Simulation summary

[r2SCAN+rVV10] Ba5CrN5 (barium chromium nitride) [C2/m], T/K = 300: percentage ratio of third-order to harmonic forces under classical thermal sampling = 15, four-phonon percentage of the total scattering rate of heat-carrying phonons = 4, coherences' conductivity κ_C as a percentage of total lattice thermal conductivity = 7
[DFT-r2SCAN] CaSnB2S6 [R-3], T/K = 600: percentage ratio of third-order to harmonic forces under classical thermal sampling = 25, four-phonon percentage of the total scattering rate of heat-carrying phonons = 23, coherences' conductivity κ_C as a percentage of total lattice thermal conductivity = 24
[r2SCAN+U] inverse trirutile Cr2WO6, T/K = 300: percentage ratio of third-order to harmonic forces under classical thermal sampling = 14, four-phonon percentage of the total scattering rate of heat-carrying phonons = 3, coherences' conductivity κ_C as a percentage of total lattice thermal conductivity = 1
[DFT-r2SCAN] Nb3Si2 (niobium silicide) [P4/mbm], T/K = 600: percentage ratio of third-order to harmonic forces under classical thermal sampling = 16, four-phonon percentage of the total scattering rate of heat-carrying phonons = 8, coherences' conductivity κ_C as a percentage of total lattice thermal conductivity = 2
[DFT-r2SCAN] AgAsO4 [C2/c], T/K = 600: percentage ratio of third-order to harmonic forces under classical thermal sampling = 22, four-phonon percentage of the total scattering rate of heat-carrying phonons = 28, coherences' conductivity κ_C as a percentage of total lattice thermal conductivity = 11
[DFT-r2SCAN] BiZnO3 (bismuth zinc oxide) [R3], T/K = 300: percentage ratio of third-order to harmonic forces under classical thermal sampling = 17, four-phonon percentage of the total scattering rate of heat-carrying phonons = 12, coherences' conductivity κ_C as a percentage of total lattice thermal conductivity = 28
[DFT-r2SCAN] SrRh2(P2O7)2 [P-1], T/K = 600: percentage ratio of third-order to harmonic forces under classical thermal sampling = 18, four-phonon percentage of the total scattering rate of heat-carrying phonons = 30, coherences' conductivity κ_C as a percentage of total lattice thermal conductivity = 35
[r2SCAN+rVV10] K2ThSeS2 [C2/m], T/K = 300: percentage ratio of third-order to harmonic forces under classical thermal sampling = 20, four-phonon percentage of the total scattering rate of heat-carrying phonons = 14, coherences' conductivity κ_C as a percentage of total lattice thermal conductivity = 9
[DFT-r2SCAN] La4Si2O7S3 [I41/amd], T/K = 600: percentage ratio of third-order to harmonic forces under classical thermal sampling = 20, four-phonon percentage of the total scattering rate of heat-carrying phonons = 30, coherences' conductivity κ_C as a percentage of total lattice thermal conductivity = 49
[DFT-r2SCAN] BaSiTeO6 [P312], T/K = 600: percentage ratio of third-order to harmonic forces under classical thermal sampling = 16, four-phonon percentage of the total scattering rate of heat-carrying phonons = 10, coherences' conductivity κ_C as a percentage of total lattice thermal conductivity = 7
[DFT-r2SCAN] lithium indium pyrophosphate [P21], T/K = 300: percentage ratio of third-order to harmonic forces under classical thermal sampling = 13, four-phonon percentage of the total scattering rate of heat-carrying phonons = 28, coherences' conductivity κ_C as a percentage of total lattice thermal conductivity = 11
[DFT-r2SCAN] La6Al2GeS14 [P3], T/K = 600: percentage ratio of third-order to harmonic forces under classical thermal sampling = 24, four-phonon percentage of the total scattering rate of heat-carrying phonons = 9, coherences' conductivity κ_C as a percentage of total lattice thermal conductivity = 30
[DFT-r2SCAN] BaBe2Si2O7 [Pmn21], T/K = 300: percentage ratio of third-order to harmonic forces under classical thermal sampling = 13, four-phonon percentage of the total scattering rate of heat-carrying phonons = 5, coherences' conductivity κ_C as a percentage of total lattice thermal conductivity = 6
[r2SCAN+rVV10] Li-Ba-Bi compound LiBaBi [P63/mmc], T/K = 300: percentage ratio of third-order to harmonic forces under classical thermal sampling = 18, four-phonon percentage of the total scattering rate of heat-carrying phonons = 27, coherences' conductivity κ_C as a percentage of total lattice thermal conductivity = 1
[DFT-r2SCAN] B2AsP [I-42d], T/K = 600: percentage ratio of third-order to harmonic forces under classical thermal sampling = 15, four-phonon percentage of the total scattering rate of heat-carrying phonons = 9, coherences' conductivity κ_C as a percentage of total lattice thermal conductivity = 0.00
[r2SCAN+rVV10] ordered CdSe0.75S0.25 [Pmn21], T/K = 300: percentage ratio of third-order to harmonic forces under classical thermal sampling = 24, four-phonon percentage of the total scattering rate of heat-carrying phonons = 41, coherences' conductivity κ_C as a percentage of total lattice thermal conductivity = 3